First-principles data

| crystal | case | functional | remark | classical hole capture barrier at charge -2 from the configuration coordinate diagram [eV] | non-radiative hole-capture barrier by Marcus theory, starting from charge state -2 [eV] |
|---|---|---|---|---|---|
| monoclinic HfO2 | Al-Al pair (Al_Hf–Al_Hf), net spin 1 μB at charge -1 and 0 μB at charge -2, in a metastable form at charge -1 | hybrid DFT (HSE06) | one charge is never the lowest (negative U); the host also self-traps holes; from an extrapolated curve; such barriers missed their lab check, and real ones can be far lower | 0.00 | 0.01 |